crystal	symmetry	system	method	remark	heat of formation [eV per atom]
HfSnS2Se2	Pm, #6	2D sheet, 1 layer	DFT-LDA	doubtful: it includes the strain energy of another functional's geometry	-0.90
Fe3NiAs2	Pmn21, #31	-	DFT (PBEsol)	-	-0.17
KMgAs	P63mc, #186	-	MACE-MPA-0 (machine-learned potential)	-	-0.49
Ag2BrI	R3m	-	DFT (PBEsol)	-	-0.36